Cs₂SnAs₂Se₉ (P2₁) was studied in r²SCAN+rVV10, where its shear modulus of elasticity equals 6 GPa and its Young's modulus of elasticity equals 17 GPa.

Bi₂Fe₄O₉ (Pbam) was studied in r²SCAN+U, where its shear modulus of elasticity equals 45 GPa and its Young's modulus of elasticity equals 116 GPa.

Within r²SCAN+rVV10, AgAuSnTe₃ (P2₁/m) is found to have a shear modulus of elasticity of 19 GPa and a Young's modulus of elasticity of 50 GPa.

monoclinic YNbO₄ was studied in r2SCAN, where its shear modulus of elasticity equals 63 GPa and its Young's modulus of elasticity equals 166 GPa.

RaAg (P6₃/mmc) was studied in r²SCAN+rVV10, where its shear modulus of elasticity equals 7 GPa and its Young's modulus of elasticity equals 18 GPa.

Within r2SCAN, Dy2NiIr (P21/m) is found to have a shear modulus of elasticity of 35 GPa and a Young's modulus of elasticity of 93 GPa.

Within LDA, Mo3Al2C (P4132) is found to have a shear modulus of elasticity of 93 GPa and a Young's modulus of elasticity of 248 GPa.

Ti15MnSi16 (Cm) was studied in LDA, where its shear modulus of elasticity equals 104 GPa and its Young's modulus of elasticity equals 257 GPa.

Within r2SCAN, In₈W(PF₆)₇F₆ (P1̄) is found to have a shear modulus of elasticity of 3 GPa and a Young's modulus of elasticity of 9 GPa.

Within r2SCAN, Er2GeS (R-3m) is found to have a shear modulus of elasticity of 50 GPa and a Young's modulus of elasticity of 125 GPa.

NaAcS₂ (I4₁/amd) was studied in r2SCAN, where its shear modulus of elasticity equals 24 GPa and its Young's modulus of elasticity equals 60 GPa.

Ho₂HfPt₉ (P4/mmm) was studied in r2SCAN, where its shear modulus of elasticity equals 90 GPa and its Young's modulus of elasticity equals 237 GPa.

CoCr₂O₄ spinel was studied in r²SCAN+rVV10, where its shear modulus of elasticity equals 81 GPa and its Young's modulus of elasticity equals 216 GPa.

Within r²SCAN+rVV10, Tl₂Mg₃Cl₈ (C2/m) is found to have a shear modulus of elasticity of 8 GPa and a Young's modulus of elasticity of 21 GPa.

AgZnAl (P3m1) was studied in r2SCAN, where its shear modulus of elasticity equals 25 GPa and its Young's modulus of elasticity equals 68 GPa.

Within r2SCAN, WBe₄Cd₃Sn₈P₁₆ (I4̄) is found to have a shear modulus of elasticity of 39 GPa and a Young's modulus of elasticity of 100 GPa.

hexagonal FeInO3 (P63/mmc) was studied in r²SCAN+rVV10, where its shear modulus of elasticity equals 74 GPa and its Young's modulus of elasticity equals 196 GPa.

Within r2SCAN, Ba24Sr11VO36 (P1) is found to have a shear modulus of elasticity of 40 GPa and a Young's modulus of elasticity of 102 GPa.

Mn4Co5Ga (P4/mmm) was studied in r2SCAN, where its shear modulus of elasticity equals 111 GPa and its Young's modulus of elasticity equals 279 GPa.

Within r2SCAN, LaSbS3 (P21/c) is found to have a shear modulus of elasticity of 11 GPa and a Young's modulus of elasticity of 26 GPa.

Within r2SCAN, Lu₃Os₂Ga₉ (Immm) is found to have a shear modulus of elasticity of 74 GPa and a Young's modulus of elasticity of 184 GPa.

Y₂Cu₂Zn (Immm) was studied in PBEsol, where its shear modulus of elasticity equals 24 GPa and its Young's modulus of elasticity equals 66 GPa.

V6RuGa (Pm-3) was studied in r2SCAN, where its shear modulus of elasticity equals 91 GPa and its Young's modulus of elasticity equals 239 GPa.

Within r²SCAN+rVV10, Lu₅In₄ (P6₃/mcm) is found to have a shear modulus of elasticity of 39 GPa and a Young's modulus of elasticity of 98 GPa.